According to rev-vdW-DF2, the band of the symmetric C-H stretch of CH2 bonded to two C (mixed with the C-H stretch of CH bonded to two C and Ir; the higher in wavenumber of 2 such; 2 modes per cell) at the reacting site after the step O-H* + Ir(EtCp)(cod) → O-Ir(cod)* + EtCpH (cod = 1,5-cyclooctadiene) on α-cristobalite SiO2(101) with 4.9 single silanols per nm² (1.6 nm² cell) (remark: the product may have lower forms) has an average bond length for the stretching mode of 1.103 Å.

At the r2SCAN+rVV10 level, the band of the Ga-O stretch of OH bonded to Ga (the higher in wavenumber of 2 such; one mode per cell) at the reacting site before the step O-ZrCl3* + H2O → O-ZrCl2(OH)* + HCl (earlier: ZrCl4 binds at O-H and loses Cl as HCl) on amorphous InGaZnO4 with 6.9 OH/nm² (1.2 nm² cell) (remark: one small patch, and a learned potential made the glass; other bonds also changed, which the equation doesn't show) shows an average bond length for the stretching mode of 1.793 Å and an axial component of the bond's Cartesian interatomic force constant of 19.2 eV/Å².

At the DFT (PBEsol) level, the band of the antisymmetric N-H stretch of weakly hydrogen-bonded NH2 bonded to Si (one mode per cell) at the reacting site after the step N-H* + Si(nPr)(OMe)3 → N-Si(nPr)(OMe)2* + MeOH on NH2/NH-terminated β-Si3N4(0001) (6.0 NH2 nm⁻², 6.0 NH nm⁻²) (1.5 nm² cell) (remark: the product may have lower forms) shows an average bond length for the stretching mode of 1.022 Å.